Calculated properties

Crystal & Space group & Case & Theory & Remark & Result \\
\hline
diamond(100)-(2×1), with one H on each dimer atom, after adsorbing 2.0 O per nm² & - & simulation cell with a 1.01 nm² cross-section parallel to the surface & r2SCAN+rVV10 & a rebuilt layer, which a real surface needn't reach & mean Bader charge (added O bonded to 2 C) -1.11 e; mean O-C bond length (added O bonded to 2 C) 1.427 Å \\
asymmetric Σ3 (55$\bar{1}$)/(117)[1$\bar{1}$0] tilt grain boundary in CsCl-type IrAl & - & - & r2SCAN + Landauer transport & this method missed its lab check on pure metals' clean boundaries; a lower structure may exist; may not be converged & specific resistance 9.31 fΩ m²; mean electron reflection probability (incident from the (55-1) grain) 74.0 %; mean electron reflection probability (incident from the (117) grain) 75.1 %; Landauer conductance per area 0.08010 ×10¹⁵ S/m² \\
the aqueous cleavage of the Si-O bond of SiF2-O in the ring SiF2O(SiH2O)4 (a cluster model of SiO2) by HF & - & 3 further explicit waters, etchant at 1 mol/L, associative path & ωB97M-V/SMD//B3LYP-D4 & this method missed its lab check & Gibbs energy of the product complex relative to the separated reactants (25 °C) 25.9 kJ/mol \\
rutile GeO$_{2}$ & - & scandium replacing germanium, charge 0, spin 1/2, about Cs symmetry, nucleus: Ge with 6 O at 1.83 to 1.97 Å, 1.97 Å from the atom with the most spin & HSE06 & - & quadrupole coupling eQVzz/h of ⁷³Ge 17.5 MHz; field-gradient asymmetry η 0.82; net spin on the atom (in its Voronoi cell) -0.008 electrons; net s spin on the atom (in its PAW sphere) -0.002 electrons; net p spin on the atom (in its PAW sphere) -0.007 electrons; net d spin on the atom (in its PAW sphere) -0.002 electrons \\
Ti(N(CH$_{3}$)$_{2}$)4/Si$_{2}$H$_{6}$ thermal ALD of TiSi on the Si-terminated TiSi(210) surface (axes b < c < a) & - & doses: 10 Pa for 2 s then 100 Pa for 10 s, with 5 s purges & a mean-field microkinetic model on r2SCAN+rVV10//rev-vdW-DF2 (worse than guessing on published processes) & this model missed its lab check; growth from the precursor alone may be false; the model has no sink for the precursor's carbon, so any that stays limits growth; saturation is unsure, as dense layers rebuild the surface; no growth of TiSi, with solid SiC favoured; that may be false, as this functional puts deposition too far uphill & net Si growth per cycle (100 °C) 0.00 atoms/nm²; net Ti growth per cycle (100 °C) 0.00 atoms/nm² \\
amorphous InGaZnO_x (In/Ga/Zn molar ratio 1/4/1) & - & O atom (bonded to 2 Ga and 1 Zn at 1.82 to 1.96 Å), melt-quench model no. 7, without defects & HSE06 on r2SCAN geometries & such values missed their lab check; a learned potential made the glass & quadrupole coupling C_Q of ¹⁷O -4.98 MHz \\
Ti$_{3}$SiC$_{2}$ & #194 & osmium diffusion via vacancies, on the Si sublattice, in a pair with one Si vacancy & RPBE on r2SCAN geometries & not checked against measurements; activation energies built on it missed their lab check & migration barrier (within the (001) plane) 0.73 eV; top of the highest hop in which the guest moves (above the lowest guest-vacancy pair) 0.66 eV \\
fluorine in-diffusion at the Al-terminated (001) surface of θ-CuAl$_{2}$ & - & F coverage 5.5 nm⁻² (4 per cell), least strongly bound atom, lowest-energy subsurface site at depth ≤ 2.15 Å → lowest-energy site at depth 2.15–5 Å, others stay on the surface & rev-vdW-DF2 & not checked against measurements; not the effective barrier, as the route passes a lower minimum that would trap the atom & energy of the saddle point relative to the starting site (without zero-point energy) 1.41 eV \\
Si$_{2}$H$_{6}$(ad) → SiH$_{3}$SiH$_{2}$(ad) + H(ad) on RuSi(110) (CsCl prototype, Ru/Si-terminated) with TMM precoverage 2.1 nm⁻² & - & 0.97 nm² cell, tmm: trimethylenemethane & optB88-vdW//rev-vdW-DF2 & the same calculation in rev-vdW-DF2 missed its lab check on clean surfaces' barriers; a bond is so stretched that an adsorbate may be little more than its pieces & reverse activation barrier from the separately adsorbed products 0.76 eV \\
initially bare Rh(111), after adsorbing 16.1 Br per nm² & - & removal of one surface atom as RhBr3(g), 0.75 nm² cell & rev-vdW-DF2//r2SCAN+rVV10 & not checked against measurements; a rebuilt layer, which a real surface needn't reach; an upper bound; r2SCAN+rVV10's magnetism here may be an artefact & removal energy (at the easiest site found, with any ligands taken from the surface) 2.81 eV \\
diffusion of the Ti self-interstitial along the (113) twin boundary in C54 TiSi2 & - & conventional cell with a the shortest and c the longest edge & RPBE & not checked against measurements; a path might leave an antisite behind; may depend on the cell's width & migration barrier in the easiest direction minus the bulk's, plus the segregation energy -1.99 eV \\
ZrHfO$_{4}$ & #7 & antimony replacing hafnium, polar orthorhombic phase, Hf and Zr in alternate (001) planes, charge 0, spin 1/2, about C1 symmetry, nucleus: Zr with 7 O at 2.05 to 2.31 Å, 3.6 Å from the atom with the most spin & HSE06 & this charge is never the stable one; the isotropic part is numerically unsure by about 3 MHz; the isotropic part lacks core polarization & isotropic ⁹¹Zr hyperfine coupling a 3.46 MHz \\
hydroxylated α-Al2O3(0001), with 5.1 terminal OH and 5.1 bridging OH per nm² & - & surface Al atom (bonded to 4 O, and to O of the adsorbate; 1.6 Å below the adsorbate-free surface's top heavy atom) beside intact adsorbed EtOH, coverage 0.73 per nm² & r2SCAN on r2SCAN+rVV10 geometries & a bond of the surface opens & Bader charge of Al (ground state) 2.50 e; Bader charge of Al (with the core hole, counting its charge) 2.97 e \\
initially clean Ru(10$\bar{1}$0) after adsorption of 2.2 S atoms per nm² & - & simulation cell with a 0.92 nm² cross-section parallel to the surface & r2SCAN+rVV10 & r2SCAN+rVV10's magnetism here may be an artefact & mean Bader charge before the modification (surface Ru bonded to 1 S of the added atoms) -0.04 e; mean Bader charge after the modification (surface Ru bonded to 1 S of the added atoms) 0.09 e; mean length of the intact back bonds to Ru before the modification (surface Ru bonded to 1 S of the added atoms) 2.635 Å; mean length of the intact back bonds to Ru after the modification (surface Ru bonded to 1 S of the added atoms) 2.652 Å \\
one Ni atom adsorbed on the Cu(100) slab with an applied equibiaxial tensile strain of 3% & - & - & r2SCAN+rVV10 & not checked against measurements & hopping diffusion barrier in the easiest direction 0.748 eV; barrier for exchange with a surface atom 0.505 eV \\
amorphous indium zinc oxide with an atomic In:Zn ratio of 1:5 & - & O atom (neighbours Zn at 2.03 Å (which has 4 O), In at 2.15 Å (5 O), In at 2.21 Å (5 O), In at 2.28 Å (6 O); 2.7 Å from the defect) at an O vacancy (charge 0; the missing O was bonded to 1 In and 3 Zn; nearest metals Zn at 1.7 Å, Zn at 1.8 Å, Zn at 2.1 Å, In at 2.2 Å and Zn at 2.9 Å), spectrum broadened by 1 eV, photon energies calibrated using the experimental ZnO peak & r2SCAN with half a core hole & not checked against measurements; a learned potential made the glass; it may ionize in a larger cell & peak cross-section of the O K-edge absorption (1st of 3 peaks) 1.14 Mb; peak cross-section of the O K-edge absorption (2nd of 3 peaks) 0.92 Mb; peak cross-section of the O K-edge absorption (3rd of 3 peaks) 0.60 Mb \\
otherwise H-terminated Si(110) & - & band of the symmetric Sn-Cl stretch of Cl bonded to Sn (mixed with the motion of the slab's own bonds; 2 modes per cell) at the reacting site after the step SnCl4(g) → SnCl3* + Cl* (at two bonded surface atoms (bare Si and bare Si)), cell covering 1.3 square nanometres & PBEsol & not checked against measurements; the product may have lower forms; less sure, as it couples to atoms that were held & infrared intensity (per cell, field normal to the surface) 13 km/mol \\
a shorted capacitor of wurtzite Al0.67Sc0.33N (0001) between Mo(110) electrodes & - & 8 cation planes thick, ordered alloy with zigzag chains of the rarer cation, bcc Mo strained to fit the film, abrupt single-domain model, with 1/3 N removed and 1/3 O added for each outermost cation at its top interface, polarized toward the top interface & LDA on r2SCAN+rVV10 geometries & not checked against measurements & shift of the top interface's electron barrier from the stoichiometric interface's -0.52 eV \\
LiF(100) & - & ligand transfer F* + HI → I* + HF, which hands I to a top Li atom (originally bonded to 5 F), simulation cell with a 1.18 nm² cross-section parallel to the surface & rev-vdW-DF2//r2SCAN+rVV10 & r2SCAN+rVV10 missed its lab check on barriers; a higher saddle may lie on the way; no saddle was found; the ligand ends on another atom & overall barrier (largest rise from any state to a later one, desorption included) 0.78 eV \\
RhSi & #62 & tin diffusion via vacancies, replacing silicon, paired with a silicon vacancy, b the shortest and c the longest axis & r²SCAN & not checked against measurements & solute-vacancy binding energy (positive if they attract) 0.34 eV \\
amorphous indium zinc oxide with an atomic In:Zn ratio of 1:3 & - & Zn atom (bonded to 4 O; 3.63 Å from the defect) at an O vacancy holding one H (charge -1; as H on metal; the missing O was bonded to 2 In and 2 Zn; nearest metals Zn at 2.1 Å, In at 2.2 Å, In at 2.3 Å, Zn at 2.8 Å and Zn at 3.0 Å) & r²SCAN & not checked against measurements; a learned potential made the glass; it may ionize in a larger cell; metals trap two of the electrons, and in HSE06 such forms are almost never as stable as charge +1; without the cell's charged background, about 0.2 eV higher per unit of positive charge; with the core hole its sign may differ & initial-state Zn 1s binding-energy shift (relative to its element's mean in the defect-free film) -0.18 eV; initial-state Zn 1s binding-energy shift (relative to the same atom without the defect) 0.00 eV \\
clean ($\bar{1}$11)-oriented slab of monoclinic HfO$_{2}$ & - & ligand transfer O* + SOF2 → O-SOF* + F*, which hands F to a top Hf atom (originally bonded to 6 O), simulation cell with a 1.31 nm² cross-section parallel to the surface & RPBE//r2SCAN+rVV10 & not checked against measurements & adsorption energy before reaction (negative if bound) 0.14 eV; reaction energy (from the separated reactants to the product) -1.21 eV \\
monoclinic ZrO$_{2}$ & #14 & nitrogen replacing oxygen complexed with chlorine replacing oxygen, charge -1, spin 1/2, on the O site with 4 Zr at a mean 2.21 Å and the O site with 3 Zr at a mean 2.09 Å, about C1 symmetry, nucleus: Zr with 7 O at 2.06 to 2.30 Å, 5.56 Å from the atom with the most spin & r2SCAN on HSE06 geometries & - & net spin on the atom (in its Voronoi cell) 0.007 electrons \\
amorphous SiO2 with 4.1 OH per nm² & - & band of the antisymmetric deformation of CH3 bonded to C (mixed with the scissor of CH2 bonded to C and N; 3 modes per cell) at the reacting site after the step (O)2Hf(NEtMe)2* + H2O → (O)2Hf(NEtMe)(OH)* + HNEtMe (earlier: Hf(NEtMe)4 binds at O-H and loses NEtMe as HNEtMe, then the grafted group loses NEtMe as HNEtMe to another O-H), 1.5 nm² cell & PBEsol & not checked against measurements; one small patch, and a learned potential made the glass; the product may have lower forms & infrared intensity (per cell, field normal to the surface) 5.4 km/mol \\
amorphous indium zinc oxide with an atomic In:Zn ratio of 5:1 & - & O atom (of a hydroxyl; neighbours In at 2.13 Å (which has 6 O), In at 2.29 Å (5 O), In at 2.36 Å (6 O); H at 0.968 Å; 0.97 Å from the defect) at interstitial H (charge +1; as a hydroxyl; nearest metals In at 2.5 Å, In at 2.6 Å, In at 2.7 Å, In at 2.8 Å and In at 3.2 Å), spectrum broadened by 1 eV, photon energies calibrated using the experimental ZnO peak & LAK with a full core hole on r2SCAN geometries & not checked against measurements; a learned potential made the glass & peak cross-section of the O K-edge absorption (1st of 2 peaks) 1.32 Mb; peak cross-section of the O K-edge absorption (2nd of 2 peaks) 0.94 Mb \\
bare (110) surface of rutile TiO$_{2}$ & - & F atom (in C5HF6O2; bonded to C; one of 6 alike) of reacted hexafluoroacetylacetone (enol) (split into C5HF6O2 (on Ti) and H (on O)), θ = 0.87 nm⁻² & r2SCAN+rVV10 & other products may be lower & bond length F-C 1.33 Å; height above the adsorbate-free surface's top heavy atom 2.9 Å \\
Si vacancy near the SiO$_{2}$/Si(001) interface (model 3) & - & 0.5 Å into the Si from interface 1, at a site bonded to 4 Si & HISS & one site in one model; one charge is only metastable; includes a wider rearrangement of the stack; the same calculation in HSE06 missed its lab check & transition level above valence band of Si (0/-1) 2.21 eV \\
diamond-cubic Ge & Fd-3m & As on Ge's site next to a vacancy of Ge, at the measured lattice, charge -2, spin 1/2, about Cs symmetry, nucleus: Ge with 3 Ge at 2.48 to 2.53 Å, with the most spin, mean of 2 alike & r2SCAN on HSE06 geometries & probably depends on the cell's size; sensitive to the k-mesh & net spin on the atom (in its Voronoi cell) 0.150 electrons \\
amorphous indium gallium oxide with an atomic In:Ga ratio of 1:2 & - & O atom (bonded to 2 In and 1 Ga; 2.91 Å from the defect) at an O vacancy (charge 0; the missing O was bonded to 2 In and 1 Ga; nearest metals Ga at 1.5 Å, In at 1.8 Å, In at 2.3 Å, Ga at 3.4 Å and Ga at 3.4 Å) & LAK on r2SCAN geometries & such values missed their lab check; a learned potential made the glass & quadrupole coupling C_Q of ¹⁷O 5.41 MHz \\
polar orthorhombic (Pca21) ZrO$_{2}$ with Ca on 6.25% of the cation sites and Nb on 12.5% of the cation sites & - & no applied stress, random alloy modelled by one Zr$_{26}$Nb$_{4}$Ca$_{2}$O$_{64}$ SQS, single-domain, axis convention: 1 the longest axis, 3 parallel to P on the fluorite-referenced branch & HSE06 & not checked against measurements & elastic constant C11 283 GPa; elastic constant C22 375 GPa; elastic constant C33 379 GPa; elastic constant C23 124 GPa; elastic constant C13 83 GPa; elastic constant C12 105 GPa \\
NbSi$_{2}$ & #180 & unsupported nanowire of diameter 0.48 nm with its axis along [0001], made, 8-atom Nb$_{3}$Si$_{5}$ repeat unit, competing spin configuration, largest moment 0.2 μB, sum of moments 0.09 μB & r²SCAN & not checked against measurements; partly reconstructed from the ideal cut; another spin state competes & ballistic conductance per cross-sectional area (300 K, current along the wire) 0.440 ×10¹⁵ S/m² \\
the reaction TiI* → Ti* + I* on Al-terminated γ-TiAl(110) precovered with 17.5 Al per nm² & - & 1.37 nm² cell & r2SCAN+rVV10//rev-vdW-DF2 & this method puts whole depositions too far uphill; the slab's lower magnetic state isn't used & reaction energy (each species adsorbed separately) 0.66 eV \\